First-principles data

| Crystal | Space group | System | Functional | Remark | Result |
|---|---|---|---|---|---|
| BN | F-43m | Fe on B's site, charge -1, spin 2, about D2d symmetry | HSE | - | net spin on all the B atoms 0.16 electrons; net spin on all the Fe atoms 3.35 electrons; net spin on all the N atoms 0.49 electrons |
| wurtzite GaN | P63mc | B on Ga's site next to Fe on Ga's site, charge +1, spin 3, about C1 symmetry | PBEsol on HSE06 geometries | a state with opposed spins is lower; not HSE06's ground state | net spin on all the B atoms 0.02 electrons; net spin on all the Fe atoms 3.84 electrons; net spin on all the Ga atoms 0.16 electrons; net spin on all the N atoms 1.98 electrons |
| hafnium(IV) silicate | I4₁/amd, no. 141 | Hᵢ–B_{Si}, defect charge +1, electron spin 1/2, point symmetry ~C1 | HSE | - | net spin on all the B atoms -0.01 electrons; net spin on all the H atoms 0.00 electrons; net spin on all the Hf atoms -0.01 electrons; net spin on all the O atoms 1.03 electrons; net spin on all the Si atoms 0.00 electrons |